* OH-terminated a-SiO2, 4.1 OH/nm², etch step (*O)2Si(OH)2 + HF(g) + H2O(g) → (*O)SiF(OH)2 + *OH + H2O(g) (HF breaking the Si-O back bond, with H2O as the proton's relay), initial Si site coordination: 4 O at 1.60/1.63/1.64/1.64 Å, A_cell = 1.45 nm²: ωB97M-V//r2SCAN+rVV10 (remark: r2SCAN+rVV10 missed its lab check on barriers; one patch of a glass that a learned potential made; one site of one small amorphous model; the surface is metastable, as it has a lower form) activation barrier (from the adsorbed state) 0.82 eV, transition-state energy (relative to the separated reactants) -0.46 eV, reverse barrier (from the adsorbed products) 0.68 eV
* baddeleyite-type hafnium oxide, Zr replacing Hf complexed with C replacing O, charge +1, spin 1/2, on the O site with 3 Hf at a mean 2.08 Å, about C1 symmetry, nucleus: Hf with 7 O at 2.05 to 2.24 Å, 2.99 Å from the atom with the most spin: PBEsol on HSE06 geometries net spin on the atom (in its Voronoi cell) 0.013 electrons
* reaction Mo(N(CH3)2)4* → Mo(CH3NCH2)(N(CH3)2)3* + H* on Mo(110) precovered with 5.7 CH3 per nm², surface cell area 1.75 nm²: rev-vdW-DF2 (remark: this method missed its lab check on clean surfaces' barriers) activation barrier from the adsorbed reactant 0.29 eV, energy of the transition state less that on the clean surface, both relative to the gas 3.27 eV
* amorphous oxide of In and Ga in the atomic ratio 1:1, O atom (of a hydroxyl; neighbours Ga at 1.89 Å (which has 4 O), In at 2.16 Å (5 O), In at 2.61 Å (6 O); H at 1.040 Å; 1.04 Å from the defect) at interstitial H (charge +1; as a hydroxyl; nearest metals Ga at 2.4 Å, Ga at 2.7 Å, In at 2.8 Å, In at 2.8 Å and In at 2.8 Å), 1 eV smearing, energy calibration from the experimental ZnO peak position: LAK with a full core hole on r2SCAN geometries (remark: not checked against measurements; a learned potential made the glass) peak cross-section of the O K-edge absorption (1st of 2 peaks) 0.85 Mb, peak cross-section of the O K-edge absorption (2nd of 2 peaks) 1.26 Mb
* monoclinic ZrO2 [P21/c], Ca on Zr's site next to Si on Zr's site, charge -1, spin 1/2, about C1 symmetry, nucleus: Ca with 7 O at 2.19 to 2.61 Å, part of the defect, 4.69 Å from the atom with the most spin: DD-PBE0 on HSE06 geometries (remark: this charge is never the stable one) quadrupole coupling eQVzz/h of ⁴³Ca -5.16 MHz, net spin on the atom (in its Voronoi cell) 0.006 electrons
* intragranular diffusion of W in bulk Ru: RPBE+D4 (remark: the same calculation in r2SCAN missed its lab check) energy of the substitutional W above the most stable state of W there 0.00 eV, energy of the pair of substitutional W and a vacancy on Ru sites above the most stable state of W there 3.28 eV
* Si (silicon), substitutional Pt dopant complexed with a substitutional B dopant, M_tot = 0 μ_B at q = +1, M_tot = 1 μ_B at q = 0: DD-r2SCAN + one-dimensional multiphonon theory with HSE06 coupling (remark: from an extrapolated curve; other routes probably dominate; such values missed their lab check badly, and real capture can be far faster) direct multiphonon capture cross-section at 300 K (hole capture at charge 0) 2.6e-16 cm²
* regular Si-N bond close to the interface between nitrided SiO2 and polar-face 4H-SiC, 0.3 Å into the amorphous SiO2 from interface 1, the Si face, (0001), of 4H-SiC against nitrided SiO2, total charge 0, reaction: among the atoms of Si-N + HCl, a step that breaks Si-C and Cl-H and forms Si-Cl, Si-C and N-H: HISS (remark: one path at one site in one model; a more direct path may be much lower; more than one step, with one saddle converged; not checked against measurements) reverse barrier 1.85 eV
* conversion of adsorbed BH3 and adsorbed chlorine into adsorbed BH2 and adsorbed HCl on W(110): rev-vdW-DF2 (remark: this method missed its lab check) activation barrier from the separately adsorbed reactants 2.32 eV
* the reaction Hf(MeCp)2(NH2)* → Hf(MeCp)2(NH)* + H* on Hf/N-terminated HfN(100): r2SCAN+rVV10//rev-vdW-DF2 (remark: the same calculation in rev-vdW-DF2 missed its lab check) activation barrier from the adsorbed reactant 1.36 eV
* a-In–Ga–Zn–O with cation ratio In:Ga:Zn = 1:2:1, In atom (bonded to 6 O at 2.04 to 2.41 Å), quenched structure 8, no defects: LAK on r2SCAN geometries (remark: such values missed their lab check, which had only other elements; a learned potential made the glass) quadrupole coupling C_Q of ¹¹⁵In -311 MHz
* MoSi2 (molybdenum disilicide) [I4/mmm, tetragonal], diffusion of interstitial P, P kick-out mechanism on the Si sublattice, rate-limiting saddle for three-dimensional diffusion, 2 Si and 4 Mo around P, host Si relaxed off-site: r2SCAN meta-GGA shortest P-Si distance 2.09 Å, shortest P-Mo distance 2.25 Å, distance of P from the nearest ideal Si site (a vacated one) 1.31 Å, length of P's hop 3.08 Å
* α-alumina, Y replacing Al complexed with Ga replacing Al, charge -2, atom: Ga with 6 O at 2.00 to 2.57 Å, part of the defect: PBEsol ΔSCF on r2SCAN geometries (remark: such values missed their lab check, which had only other elements) core-level Ga 2p binding-energy shift (relative to Ga on Al's site at charge 0) -2.78 eV
* V_O–H complex near the interface of Al2O3 with As-terminated In0.5Ga0.5As(001), depth 2.8 Å into a-Al2O3 above interface 1, the upper In0.5Ga0.5As(001) face with As termination: r2SCAN meta-GGA (remark: one site in one model; a metastable level in HSE06; the glass itself may hold the carrier; includes a wider rearrangement of the stack; the same calculation in HSE06 missed its lab check) transition level above valence band of In0.5Ga0.5As (0/-1) 0.00 eV
* β-silicon nitride, Ti replacing Si complexed with a Si-on-N antisite defect, charge +3, spin 1, on the N site with 3 Si at a mean 1.74 Å, about Cs symmetry, nucleus: Ti with 6 N at 2.47 to 2.61 Å and 3 Si at 2.71 to 2.80 Å, part of the defect and with the most spin: HSE06 hybrid DFT (remark: transition-metal guests' couplings missed their lab check; the orbital term is left out, and may be large) axial ⁴⁷Ti hyperfine coupling b (A∥ = a + 2b) -4.31 MHz
* bare copper (110) substrate, band of the rock of CH3 bonded to N (the 3rd highest in wavenumber of 4 such; one mode per cell) at the reacting site after the step SiMe3(NMe2) → SiMe3* + NMe2*, cell area 1.1 nm²: rev-vdW-DF2 (remark: not checked against measurements; the product may have lower forms) infrared intensity (per cell, field normal to the surface) 0.0 km/mol
* GaAs (gallium arsenide), Mn replacing Ga, charge 0, spin 2, about C3v symmetry, nucleus: Ga with 4 As at 2.45 to 2.46 Å, 4.0 Å from the atom with the most spin, mean of 3 alike: DD-PBE0 on HSE06 geometries (remark: the isotropic part lacks core polarization) isotropic ⁶⁹Ga hyperfine coupling a 17.1 MHz, axial ⁶⁹Ga hyperfine coupling b (A∥ = a + 2b) -0.12 MHz
* (NH2 + H)/AlN(10-10) at full coverage (one NH2 atop each surface Al, one H atop each surface N), band of the antisymmetric N-H stretch of weakly hydrogen-bonded NH2 bonded to Al (4 modes per cell) at the reacting site after the step N-H* + MoO2Cl2 → N-MoO2Cl* + HCl, cell area 0.9 nm²: r2SCAN+rVV10 (remark: the product may have lower forms) hydrogen-bond length from H to Cl or N or O 2.490 Å
* GaN (gallium nitride), Mn replacing Ga complexed with As replacing N, charge +2, spin 1, about C3v symmetry, nucleus: Ga with 3 N at 1.92 Å and 1 As at 2.32 Å, 3.8 Å from the atom with the most spin, mean of 3 alike: PBEsol on HSE06 geometries (remark: the isotropic part lacks core polarization) isotropic ⁶⁹Ga hyperfine coupling a 8.53 MHz, axial ⁶⁹Ga hyperfine coupling b (A∥ = a + 2b) 2.77 MHz
* bare Ir(111), C atom (bonded to H, O and 2 C; one of 4 alike) of intact adsorbed Ti(OiPr)4, coverage 0.63 per nm²: PBEsol ΔSCF on r2SCAN+rVV10 geometries (remark: not checked against measurements) core-level C 1s binding-energy shift (relative to C bonded to H, O and 2 C in gaseous Ti(OiPr)4, after adding the adsorbate-free surface's work function) -0.32 eV
* Ga2O3 with an amorphous structure, Ga atom (bonded to 5 O; 3.78 Å from the defect) at interstitial H (charge -1; as a hydroxyl; nearest metals Ga at 2.4 Å, Ga at 2.5 Å, Ga at 2.7 Å, Ga at 2.7 Å and Ga at 2.8 Å): HSE06 on r2SCAN geometries (remark: such values missed their lab check; a learned potential made the glass; metals trap two of the electrons; the sign means little, as η is near 1) quadrupole coupling C_Q of ⁷¹Ga -22.6 MHz
* Si2H6(ads) → SiH3SiH2(ads) + H(ads) on Si-terminated NiSi2(111), CO-precovered at 7.8 nm⁻², surface cell area 1.15 nm²: RPBE//rev-vdW-DF2 (remark: the surface itself rearranges; the layer rearranges into a lower form than its reference; the layer has a lower arrangement that the search missed; counts from the reactant's rearranged layer; the top may be too high, as its layer is in a higher form than the reactant's; the layer is metastable; only an estimate, as no saddle converged; the reactant is unbound in this method, so this means little) activation barrier from the adsorbed reactant 0.75 eV
* N2 adsorbed on Si/Ti-terminated Ti5Si3(0001): detailed balance with unit sticking on rev-vdW-DF2 (remark: this method missed its lab check on binding energies; the program warned about an electronic state) log10 of the desorption rate constant in s⁻¹ (200 °C) -9.6, log10 of the desorption rate constant in s⁻¹ (300 °C) -5.0, log10 of the desorption rate constant in s⁻¹ (400 °C) -1.9
* the reaction RhCl(CO)2* + Al* → Rh(CO)2* + AlCl* on Rh(111) precovered with 11.9 Al per nm², 1.01 nm² cell: RPBE//rev-vdW-DF2 (remark: a bond is so stretched that an adsorbate may be little more than its pieces; an adsorbed state may be short-lived; it may split as it lands; the surface itself rearranges; the layer rearranges into a higher form than its reference, and a lower one may exist; the search may have missed a lower arrangement of the layer; the barrier may be too low, as DFT didn't follow the whole path; no saddle, as the path falls straight to the products) energy of the proposed path's top above the separately adsorbed reactants 0.04 eV